Q: What does DFT-r2SCAN give for amorphous indium tin zinc oxide (In:Sn:Zn = 4:1:1 in atomic ratio) with interstitial hydrogen (18 sites able to capture electrons sampled, EF − E_CBM = 0) (remark: a learned potential made the glass; not checked against measurements)?
A: The fraction of sites with thermodynamically stable charge state +1 is 100 %.